Simulation summary

CsLiSnCl6 (space group P312), (11-20) surface, 13.0 Å film by sX-LDA → calculated direct band gap 2.552 eV
Ti4MnSe8 (space group F-43m), (001) surface, 5.2 Å film by HISS → total magnetic moment per atom 0.54 Bohr magnetons per atom
In6PSb5 (space group C2/m) by HSE → calculated bandgap energy 0.00 eV
WRh3 (space group C2/m, No. 12), neutral antisite W on the Rh sublattice (WRh) (site 2 of 3), 32-atom cell, Rh-rich by GGA-PBEsol → E_form 1.79 eV
Pt2Cu (space group P3m1, No. 156) by r²SCAN → lattice parameter a 5.446 Å, c 6.645 Å
B2AsP (space group P-4m2, No. 115) by GW (G0W0 from HSE06) → calculated bandgap energy 2.10 eV
(101) BaAl2Ge2 surface (space group I4/mmm, No. 139), 8.1 Å film by EV93 → work function Φ 3.51 eV
Co5Ni2, (001) film, about 11 Å thick ({210} on the underlying cubic axes) by SOGGA → work function Φ 4.28 eV
(10-10) Sc3AsS2 surface (space group P-3m1, No. 164), 6.4 Å film by r2SCAN+SOC → calculated bandgap energy 0.00 eV
scheelite CaWO4, substitutional Sn impurity at the Ca site (SnCa), 1 in 8 by HSE → calculated maximum bandgap in the neighbourhood of the Fermi energy 4.171 eV, calculated electronic gap between occupied and empty levels 4.171 eV
Bi2Sb4SeTe8 (space group C2/m), sheet, 2 layers by PBEsol+D3(BJ) → ionization potential 4.93 eV
Y2RhSi2, thin (100)-oriented layer, about 13 Å thick (on the ordered crystal's own axes) by GGA-PBEsol → lattice parameter a 4.403 Å, unit-cell edge length b 6.504 Å, avg. NN distance rNN 2.651 Å, thickness t measured between outermost atomic centres 11.94 Å